Computed values

With r²SCAN, we obtain for the Ca-Rh-Zn compound CaRhZn (Pnma, orthorhombic) a N(E) within ~0.4 eV of EF of 0.405 states/eV per atom. Calculations on W substituting for Mo (site 2 of 3) in Mo5Ir4Rh (P4/mmm) (20% W) with PBEsol+SOC yield a N(E) within ~0.4 eV of EF of 0.623 states/eV per atom. With PBEsol, we obtain for a neutral gallium antisite on the zirconium site (15-fold site) in Zr3GaO (zirconium gallium oxide) (Cmcm, orthorhombic) (30-atom cell) a N(E) within ~0.4 eV of EF of 0.581 states/eV per atom. With LDA, we obtain for ZrPdTe4 (P-3m1) a N(E) within ~0.4 eV of EF of 0.478 states/eV per atom. Calculations on a beryllium substitutional on germanium in D019 Mn3Ge (1 in 6) with HSE06 yield a N(E) within ~0.4 eV of EF of 0.510 states/eV per atom, a spin polarisation of the electronic states near the Fermi level of -50.93 %, a net spin magnetisation per cell of 69.64 Bohr magnetons and a largest local magnetic moment (spin contribution) of 3.977 Bohr magnetons. With HSE06, we obtain for the Ba-Fe-Al compound BaFe2Al9 (P6/mmm, hexagonal) a N(E) within ~0.4 eV of EF of 0.471 states/eV per atom. With PBEsol, we obtain for a neutral silicon self-interstitial in La2Rh3GaSi4 (lanthanum rhodium gallium silicide) (P-4m2, tetragonal) (30-atom cell) a N(E) within ~0.4 eV of EF of 0.468 states/eV per atom. Calculations on a mercury substitutional on aluminum in Hf-Nb-Al compound HfNb2Al2 (P4/mbm, tetragonal) (1 in 12) with rVV10 yield a N(E) within ~0.4 eV of EF of 0.708 states/eV per atom. Calculations on a selenium substitutional on oxygen (site 2 of 3) in Ba6O5F (C2/m, monoclinic) (1 in 15) with optPBE-vdW yield a N(E) within ~0.4 eV of EF of 0.200 states/eV per atom. With WC, we obtain for a gold substitutional on palladium (site 3 of 3) in La2Pd4InSi3 (lanthanum palladium indium silicide) (P-4m2, tetragonal) (1 in 16) a N(E) within ~0.4 eV of EF of 0.568 states/eV per atom. Calculations on a neutral scandium antisite on the zirconium site in Sc-Zr-Sn compound Sc3ZrSn2 (P-4m2, tetragonal) (24-atom cell) with HSE12 yield a N(E) within ~0.4 eV of EF of 0.438 states/eV per atom. With LDA, we obtain for Tl2WCl4Br2 (C2/m, monoclinic) a N(E) within ~0.4 eV of EF of 0.784 states/eV per atom. Calculations on Hf2TiSiGe (Pmc21, orthorhombic) with optB88-vdW yield a N(E) within ~0.4 eV of EF of 0.799 states/eV per atom and a Hf2TiSi2–Hf2TiGe2 mixing energy (P4/mbm endmembers as reference) of 2.809 meV/atom. Calculations on a neutral nitrogen self-interstitial in Ti3InN (titanium indium nitride) (Cmmm, orthorhombic) (30-atom cell) with r²SCAN+SOC yield a N(E) within ~0.4 eV of EF of 0.628 states/eV per atom. With PBEsol, we obtain for a neutral nickel antisite on the cobalt site (next to 2 Co, 4 Fe, 4 Ni and 2 Pt) in Fe-Co-Pt-Ni compound Fe2Co2PtNi3 (Pmm2, orthorhombic) (32-atom cell) a N(E) within ~0.4 eV of EF of 0.871 states/eV per atom, a spin polarisation of the electronic states near the Fermi level of -46.89 %, a net spin magnetisation per cell of 43.85 Bohr magnetons and a largest local magnetic moment (spin contribution) of 2.927 Bohr magnetons. With HSE06, we obtain for a neutral Ca vacancy in Ca2Pt3Zn (R-3m) (24-atom cell) a N(E) within ~0.4 eV of EF of 0.323 states/eV per atom. Calculations on a neutral nickel vacancy (site 3 of 3) in Mn-Fe-Pd-Ni compound MnFe5Pd3Ni3 (Cm, monoclinic) (36-atom cell) with r²SCAN yield a N(E) within ~0.4 eV of EF of 0.638 states/eV per atom, a spin polarisation of the electronic states near the Fermi level of -59.01 %, a net spin magnetisation per cell of 65.47 Bohr magnetons and a largest local magnetic moment (spin contribution) of 3.954 Bohr magnetons. With r²SCAN+SOC, we obtain for a neutral barium vacancy (18-fold site) in Ba-Hg-In compound Ba3Hg10In (C2/m, monoclinic) (28-atom cell) a N(E) within ~0.4 eV of EF of 0.471 states/eV per atom. Calculations on a carbon substitutional on oxygen (6-fold site) in SrCu2O3 (strontium copper oxide) (Cmmm, orthorhombic) (5.56% C) with HISS (remark: doubtful: the cell isn't fully relaxed) yield a N(E) within ~0.4 eV of EF of 0.187 states/eV per atom. With OFR2, we obtain for HfTa2MoC3 (R3m) a N(E) within ~0.4 eV of EF of 0.292 states/eV per atom. With HISS, we obtain for a bismuth substitutional on arsenic in BaNbNiAs2 (barium niobium nickel arsenide) (I-4m2, tetragonal) (1 in 10) a N(E) within ~0.4 eV of EF of 0.479 states/eV per atom. Calculations on a sulfur substitutional on selenium in LaPd4Se2 (lanthanum palladium selenide) (P42/mnm, tetragonal) (1 in 8) with HSE06 yield a N(E) within ~0.4 eV of EF of 0.356 states/eV per atom. Calculations on a neutral iridium self-interstitial in YIr6Ge3Si (P-6m2, hexagonal) (33-atom cell) with r²SCAN yield a N(E) within ~0.4 eV of EF of 0.354 states/eV per atom. Calculations on Sc4AuSeS2 (P2/m, monoclinic) with PBEsol yield a N(E) within ~0.4 eV of EF of 0.585 states/eV per atom.